LaBiCu2O2S2 [P4mm] by r2SCAN meta-GGA -> specific heat at constant volume at 298 K 0.316 J/(g K)
Zr3O3N2 [Cmc21] by r2SCAN meta-GGA -> specific heat at constant volume at 298 K 0.430 J/(g K)
MgGa2Te4 [I-42m, no. 121] by r2SCAN+rVV10 -> specific heat at constant volume at 298 K 0.247 J/(g K)
CaIn2P2 [R-3m, no. 166] by r2SCAN+rVV10 -> specific heat at constant volume at 298 K 0.348 J/(g K)
Li2Mg2Si4O11 [P-1, no. 2] by r2SCAN meta-GGA -> specific heat at constant volume at 298 K 0.879 J/(g K)
Cu2MnSiS4 [I-42m, no. 121] by r2SCAN meta-GGA -> specific heat at constant volume at 298 K 0.517 J/(g K)
niobium pentafluoride [Pmc21, no. 26] by r2SCAN+rVV10 -> specific heat at constant volume at 298 K 0.639 J/(g K)
Na6MnO4 [P63mc, no. 186] by r2SCAN+U -> specific heat at constant volume at 298 K 0.940 J/(g K)